First-principles data

crystal & symmetry & system & theory & remark & result \\
\hline
TiNb₂C₃ & C2/m & O_C (site 1 of 2), 1 in 18 & SevenNet-l3i5 (machine-learned potential) & - & substitution energy -2.2 eV \\
Sc₂SiGeO₇ & Imma & - & PBEsol & doubtful: two programs disagree under PBEsol & median energy of the optical transitions 8.255 eV \\
MnPbLi₂Cl₆ & R-3 & - & HSE06 & - & net magnetic moment 0.5 μB/atom \\
Sn₂NbZrTe₂Se₆ & Pm & - & r2SCAN+D3(BJ) & - & density of states within about 0.4 eV of the Fermi level 0.264 states/eV per atom; energy of mixing from ZrNbSn2Te8 and ZrNbSn2Se8 in the Pm structure 7.939 meV/atom \\
PtKO₆I (11-20) & P312 & 10.4 Å film & HSE06 & - & computed smallest direct gap 2.264 eV \\
CuLaCaTe₃ (110) & P2₁/m & 7.7 Å film & HSEsol & doubtful: it includes the strain energy of another functional's geometry & surface energy 0.5 J/m2 \\
Ir₃HfCa₂ & P6₃/mmc & - & PBEsol & - & lowest optical phonon at the zone centre (negative if imaginary) 65.83 cm⁻¹ \\
MgCaGe (100) & Pnma & 18.5 Å film & HSE06 & - & surface energy 0.9 J/m2 \\
zirconium molybdate & C2/m & Ta_Mo, 1 in 8 & DD-RSH-CAM & - & net spin moment of the cell 1 μB; largest spin moment on one atom 0.865 μB \\
Pt5NiCu6 & Immm & neutral Pt vacancy (site 3 of 3), 36-atom cell & LDA & - & density of states within about 0.4 eV of the Fermi level 1.192 states/eV per atom \\
CdCu₂GeS₃Se & Cm & - & HSE06 & - & computed band gap 1.5 eV \\
ZnMoN2 & P63/mmc & - & MACE-MPA-0 (machine-learned potential) & - & lowest optical phonon at the zone centre (negative if imaginary) -42.45 cm⁻¹ \\